Calculated properties

DFT (PBEsol) run on As1 Mg2 N3 (space group No. 36) finished: m_e* = 0.27 m_e
N12 run on La1 Li1 O6 Sn2 (space group No. 146) finished: m_e* = 0.45 m_e
DFT (LDA) run on Cl1 H6 I1 O2 (space group No. 160) (remark: doubtful: it relaxed to a cell whose proportions differ from the given one's by over 8%) finished: m_e* = 1.21 m_e
DFT (r2SCAN) run on CdZn5S5Se (space group P3m1) finished: m_e* = 0.18 m_e
MS1 run on Al1 O3 Sc1 (space group No. 155) (remark: doubtful) finished: m_e* = 2.00 m_e
DFT (r2SCAN) run on Li2ZnGeS4 (space group I-42m) (remark: doubtful) finished: m_e* = 0.42 m_e
DFT (PBEsol) run on Cl1 Li2 O6 Sc1 (space group No. 148) finished: m_e* = 1.23 m_e
MGGAC run on Cs1 Ir1 Se2 (space group No. 166) finished: m_e* = 0.39 m_e
DFT (LDA) run on Hf1 O3 Sn1 (space group No. 160) finished: m_e* = 0.37 m_e
rVV10 run on Al1 Ga3 S2 Se2 (space group No. 6) (remark: doubtful) finished: m_e* = 0.13 m_e
MVS run on K1 Li1 Na1 S4 V1 (space group No. 82) finished: m_e* = 1.65 m_e
DFT (r2SCAN) run on Ca4Si2SeS7 (space group Pm) (remark: doubtful) finished: m_e* = 1.02 m_e
HSE03 run on As2 Be2 Ge1 P2 Sn1 (space group No. 5) finished: m_e* = 0.33 m_e
GAM run on LiIrSe2 (space group P-3m1) finished: m_e* = 0.32 m_e
vdW-DF-cx run on Pt1 S6 Se2 Sn3 (space group No. 156) (remark: doubtful: the gap is so narrow that the bands may be inverted) finished: m_e* = 0.53 m_e
DFT (r2SCAN) run on Na2 Nb1 O6 Ta1 (space group No. 44) finished: m_e* = 0.49 m_e